## cubic Li<sub>8</sub>NiPd<sub>3</sub>Si<sub>4</sub> (P-43m, #215), spin-orbit: if heavy
r2SCAN results
r2SCAN resistivity of a square wire of width 8 nm at room temperature, including any spin-orbit correction: 25.3 uOhm cm

## orthorhombic Sc<sub>3</sub>ZrN<sub>4</sub> (Cmmm, #65), spin-orbit: if heavy
r2SCAN results
r2SCAN resistivity of a square wire of width 8 nm at room temperature, including any spin-orbit correction: 25.9 uOhm cm

## Zr2Mo3Al (P63/mmc), spin-orbit: if heavy
r2SCAN results
r2SCAN resistivity of a square wire of width 8 nm at room temperature, including any spin-orbit correction: 35.7 uOhm cm

## CrB (Cmcm), spin-orbit: if heavy
r2SCAN results
r2SCAN resistivity of a square wire of width 8 nm at room temperature, including any spin-orbit correction: 15.4 uOhm cm

## CaNiH3 (Pm-3m), spin-orbit: if heavy
r2SCAN results
r2SCAN resistivity of a square wire of width 8 nm at room temperature, including any spin-orbit correction: 5.9 uOhm cm

## LaZn2Ga2 (I4/mmm), spin-orbit: if heavy
r2SCAN results
r2SCAN resistivity of a square wire of width 8 nm at room temperature, including any spin-orbit correction: 32.0 uOhm cm

## tetragonal V<sub>4</sub>MoC<sub>4</sub> (I4/m, #87), spin-orbit: if heavy
r2SCAN results
r2SCAN resistivity of a square wire of width 8 nm at room temperature, including any spin-orbit correction: 54.6 uOhm cm

## hexagonal Sc<sub>3</sub>TiB<sub>8</sub> (P6/mmm, #191), spin-orbit: if heavy
r2SCAN results
r2SCAN resistivity of a square wire of width 8 nm at room temperature, including any spin-orbit correction: 25.4 uOhm cm

## rhombohedral Sr<sub>4</sub>O<sub>3</sub> (R-3m, #166), spin-orbit: if heavy
r2SCAN results
r2SCAN resistivity of a square wire of width 8 nm at room temperature, including any spin-orbit correction: 61.3 uOhm cm

## hexagonal BaGaC<sub>3</sub> (P6/mmm, #191), spin-orbit: if heavy
r2SCAN results
r2SCAN resistivity of a square wire of width 8 nm at room temperature, including any spin-orbit correction: 37.5 uOhm cm

## hexagonal Li<sub>2</sub>Pd<sub>3</sub> (P6<sub>3</sub>/mmc, #194), spin-orbit: if heavy
r2SCAN results
r2SCAN resistivity of a square wire of width 8 nm at room temperature, including any spin-orbit correction: 7.8 uOhm cm

## tetragonal ZrSiS (P4/nmm, #129), spin-orbit: if heavy
r2SCAN results
r2SCAN resistivity of a square wire of width 8 nm at room temperature, including any spin-orbit correction: 60.2 uOhm cm

## hexagonal Cu<sub>3</sub>Ge (P6<sub>3</sub>/mmc, #194), spin-orbit: if heavy
r2SCAN results
r2SCAN resistivity of a square wire of width 8 nm at room temperature, including any spin-orbit correction: 15.9 uOhm cm

## Ti3CN (C2/m), spin-orbit: if heavy
r2SCAN results
r2SCAN resistivity of a square wire of width 8 nm at room temperature, including any spin-orbit correction: 39.6 uOhm cm

## trigonal K<sub>2</sub>LaC<sub>6</sub>S<sub>2</sub> (P-3m1, #164), spin-orbit: if heavy
r2SCAN results
r2SCAN resistivity of a square wire of width 8 nm at room temperature, including any spin-orbit correction: 20.7 uOhm cm

## rhombohedral Zr<sub>2</sub>InC (R-3m, #166), spin-orbit: if heavy
r2SCAN results
r2SCAN resistivity of a square wire of width 8 nm at room temperature, including any spin-orbit correction: 22.8 uOhm cm

## Ni4Zn3Al (I4/mmm), spin-orbit: if heavy
r2SCAN results
r2SCAN resistivity of a square wire of width 8 nm at room temperature, including any spin-orbit correction: 10.9 uOhm cm

## monoclinic Pd<sub>2</sub>MoO<sub>4</sub> (C2/c, #15), spin-orbit: if heavy
r2SCAN results
r2SCAN resistivity of a square wire of width 8 nm at room temperature, including any spin-orbit correction: 20.3 uOhm cm

## hexagonal TiBeB (P6<sub>3</sub>/mmc, #194), spin-orbit: if heavy
r2SCAN results
r2SCAN resistivity of a square wire of width 8 nm at room temperature, including any spin-orbit correction: 23.5 uOhm cm

## orthorhombic V<sub>4</sub>C<sub>3</sub> (Cmmm, #65)
r2SCAN results
r2SCAN resistivity of a square wire of width 8 nm at room temperature, including any spin-orbit correction: 26.9 uOhm cm
Drude relaxation time at room temperature: 10.6 fs
electrical resistivity due to phonon scattering at 77 K in the Ziman approximation, using r2SCAN with any correction for spin-orbit interaction: 1.86 uOhm cm
ħω_p (r²SCAN): 3.95 eV
(1/ρ)(dρ/dT) of the phonon-limited resistivity at room temperature in r2SCAN with any SOC correction: 0.463 % per K
ratio of worst-direction to best-direction resistivity in r2SCAN, after any SOC correction: 2.22

## cubic ordered Sr<sub>0.5</sub>Ca<sub>0.5</sub>NiH<sub>3</sub> (Fm-3m, #225), spin-orbit: if heavy
r2SCAN results
r2SCAN resistivity of a square wire of width 8 nm at room temperature, including any spin-orbit correction: 8.3 uOhm cm

## Sc2VB4N (R-3m), spin-orbit: if heavy
r2SCAN results
r2SCAN resistivity of a square wire of width 8 nm at room temperature, including any spin-orbit correction: 26.6 uOhm cm

## MgZr3O (Cmcm)
r2SCAN results
r2SCAN resistivity of a square wire of width 8 nm at room temperature, including any spin-orbit correction: 37.6 uOhm cm
Drude momentum relaxation time of electrons at room temperature in r2SCAN, with any spin-orbit coupling correction included: 10.9 fs
electrical resistivity due to phonon scattering at 77 K in the Ziman approximation, using r2SCAN with any correction for spin-orbit interaction: 7.29 uOhm cm
Drude plasma energy at the r2SCAN level, with any correction for the spin-orbit interaction: 2.91 eV
(1/ρ)(dρ/dT) of the phonon-limited resistivity at room temperature in r2SCAN with any SOC correction: 0.380 % per K
maximum-to-minimum directional resistivity ratio: 4.80

## tetragonal BaRhSiH (P4/nmm, #129), spin-orbit: if heavy
r2SCAN results
r2SCAN resistivity of a square wire of width 8 nm at room temperature, including any spin-orbit correction: 95.1 uOhm cm

## orthorhombic Sc<sub>2</sub>TiB<sub>5</sub> (Cmcm, #63), spin-orbit: if heavy
r2SCAN results
r2SCAN resistivity of a square wire of width 8 nm at room temperature, including any spin-orbit correction: 17.1 uOhm cm

## trigonal ordered ScSe<sub>0.75</sub>S<sub>0.25</sub> (P-3m1, #164), spin-orbit: if heavy
r2SCAN results
r2SCAN resistivity of a square wire of width 8 nm at room temperature, including any spin-orbit correction: 61.3 uOhm cm

## tetragonal NiZnGa<sub>4</sub> (P4/mmm, #123), spin-orbit: if heavy
r2SCAN results
r2SCAN resistivity of a square wire of width 8 nm at room temperature, including any spin-orbit correction: 19.1 uOhm cm

## trigonal CoPd<sub>2</sub>Be<sub>15</sub> (P3m1, #156), spin-orbit: if heavy
r2SCAN results
r2SCAN resistivity of a square wire of width 8 nm at room temperature, including any spin-orbit correction: 40.5 uOhm cm

## orthorhombic YSc<sub>4</sub>O (Cmcm, #63)
r2SCAN results
r2SCAN resistivity of a square wire of width 8 nm at room temperature, including any spin-orbit correction: 85.9 uOhm cm
Drude momentum relaxation time of electrons at room temperature in r2SCAN, with any spin-orbit coupling correction included: 8.5 fs
electrical resistivity due to phonon scattering at 77 K in the Ziman approximation, using r2SCAN with any correction for spin-orbit interaction: 18.01 uOhm cm
Drude plasma energy at the r2SCAN level, with any correction for the spin-orbit interaction: 2.25 eV
(1/ρ)(dρ/dT) of the phonon-limited resistivity at room temperature in r2SCAN with any SOC correction: 0.364 % per K
maximum-to-minimum directional resistivity ratio: 2.11

## tetragonal ScTiN<sub>2</sub> (I4<sub>1</sub>/amd, #141), spin-orbit: if heavy
r2SCAN results
r2SCAN resistivity of a square wire of width 8 nm at room temperature, including any spin-orbit correction: 29.8 uOhm cm

## orthorhombic Zr<sub>2</sub>BN (Cmcm, #63)
r2SCAN results
r2SCAN resistivity of a square wire of width 8 nm at room temperature, including any spin-orbit correction: 41.4 uOhm cm
Drude momentum relaxation time of electrons at room temperature in r2SCAN, with any spin-orbit coupling correction included: 10.7 fs
electrical resistivity due to phonon scattering at 77 K in the Ziman approximation, using r2SCAN with any correction for spin-orbit interaction: 2.76 uOhm cm
Drude plasma energy at the r2SCAN level, with any correction for the spin-orbit interaction: 3.79 eV
(1/ρ)(dρ/dT) of the phonon-limited resistivity at room temperature in r2SCAN with any SOC correction: 0.440 % per K
ratio of worst-direction to best-direction resistivity in r2SCAN, after any SOC correction: 1.46

## tetragonal Zr<sub>5</sub>Si<sub>4</sub>O<sub>2</sub>S<sub>4</sub> (I4mm, #107), spin-orbit: if heavy
r2SCAN results
r2SCAN resistivity of a square wire of width 8 nm at room temperature, including any spin-orbit correction: 65.8 uOhm cm